Computed values

As1 Mg1 Pd2 (Cmcm, #63), (001) face, 14.4 Å slab
functional: r2SCAN
density of states within about 0.2 eV of the Fermi level: 0.411 states/eV per atom

Al4 Nb1 Ni2 Ta1 (Cm, #8), (010) face, 3.8 Å slab
functional: HSE06
work function: 4.22 eV

famatinite-type Cu3AsSe4, antimony at the selenium position (Sb_{Se}), 1 of 16 replaced
functional: r2SCAN+SOC
remark: doubtful: it includes the strain energy of another functional's geometry
substitution energy: 0.87 eV

stannite-type Cu2HgSnSe4, tantalum at the copper position (Ta_{Cu}), 1 of 8 replaced
functional: r2SCAN
lattice constant a: 5.890 Å
lattice constant c: 11.89 Å
mean distance from the doped site to its 4 nearest neighbours: 2.437 Å
change in volume per atom: 4.455 %

Mg3 Ni4 P4 (C2/m, #12), neutral vacancy on the magnesium sublattice (V_{Mg}) (6-fold site), 33-atom supercell
functional: SOGGA
density of states within about 0.4 eV of the Fermi level: 0.435 states/eV per atom

Al1 Au1 Hf1 (P-62m, #189), (10-10) face, 5.8 Å slab
functional: r2SCAN
surface energy: 2.14 J/m²

Bi1 In2 Ni3 (P-6m2, #187)
functional: PBEsol
density of states within about 0.4 eV of the Fermi level: 0.508 states/eV per atom

Nb4 Ru1 (C2/m, #12), (001) face, 8.5 Å slab
functional: HSE06
work function: 3.71 eV

B2 ruthenium monoaluminide (Pm-3m, #221)
functional: PBEsol
density of states within about 0.4 eV of the Fermi level: 0.762 states/eV per atom

Cu4 Ni3 (C2/m, #12), (001) face, 5.2 Å slab
functional: EAM (force field)
surface energy: 1.78 J/m²

Cu2 Mg1 Pd9 (P4/mmm, #123)
functional: r2SCAN
lattice constant a: 3.868 Å
lattice constant c: 11.60 Å

C4 Co3 Nb1 (Pm-3m, #221)
functional: PET-OMat-S (machine-learned potential)
elastic Debye temperature: 608.4 K